[LAK on r²SCAN geometries] glassy InGaZnO4, O atom (neighbours Ga at 1.85 Å (which has 3 O), Ga at 1.89 Å (4 O), In at 2.16 Å (5 O); 3.09 Å from the defect) at an O vacancy (charge +1; the missing O was bonded to 1 In, 1 Ga and 2 Zn; nearest metals Ga at 1.9 Å, Zn at 2.2 Å, Zn at 2.3 Å, In at 2.4 Å and Zn at 3.3 Å) (remark: a learned potential made the glass; it may ionize in a larger cell; this form is never the stable one in HSE06): spin-up minus spin-down s-electron count in the atomic PAW sphere = 0.007 electrons, p contribution to the atom's net spin in its projector augmented-wave (PAW) sphere = 0.048 electrons
[LAK on r²SCAN geometries] amorphous In-Ga-Zn oxide (In:Ga:Zn = 1:3:6), Ga atom (neighbours O at 1.81, 1.81, 1.87 and 1.99 Å; nearest metal Zn at 2.87 Å; 5.68 Å from the defect) at an O vacancy holding one H (charge 0; as H on metal; the missing O was bonded to 1 Ga and 3 Zn; nearest metals Ga at 1.8 Å, Zn at 1.9 Å, Zn at 2.2 Å, Zn at 2.7 Å and Zn at 3.3 Å) (remark: a learned potential made the glass; this form is never the stable one in HSE06): spin-up minus spin-down s-electron count in the atomic PAW sphere = 0.003 electrons, p contribution to the atom's net spin in its projector augmented-wave (PAW) sphere = 0.017 electrons, net spin of d character in the atom's projector augmented-wave sphere = 0.018 electrons